Calculated properties

monoclinic lithium vanadium molybdenum oxide LiVMoO6 (Cm) was studied in r²SCAN, where its density equals 3.96 g/cm³, its energy relative to competing phases equals 11 meV atom⁻¹ and its cohesive energy equals 5.53 eV/atom.
CaAcMgPI4 (P3m1) was studied in r²SCAN, where its density equals 4.55 g/cm³ and its cohesive energy equals 3.53 eV/atom.
Na2LiAl2(PO4)3 (I41/acd) was studied in r²SCAN, where its density equals 3.41 g/cm³, its energy relative to competing phases equals 29 meV atom⁻¹ and its cohesive energy equals 5.46 eV/atom.
Within r²SCAN, monoclinic cesium iridium oxide Cs2Ir5O10 (C2/m) is found to have a density of 7.78 g/cm³, an energy relative to competing phases of 101 meV atom⁻¹, a cohesive energy of 4.79 eV/atom and a density of states at the Fermi level of 0.43 per eV per atom.